Calculations on Mo2 S2 Se1 Te5 W2 in Cm (-1.5% equibiaxial strain in (001)) with GLLB-SC yield a theoretical minimum direct energy gap of 1.508 eV. Calculations on Be1 Na2 P2 Pb1 in P3m1 (-2% equibiaxial strain in (0001)) with r²SCAN+D3(BJ) yield a theoretical E$_g$ of 0.4 eV.